Calculated properties

formula; space group; theory; elastic Debye temperature [K]
ordered Mg0.5Zn0.5Pb3S4; #2; PET-OMAD-S (machine-learned potential); 206.3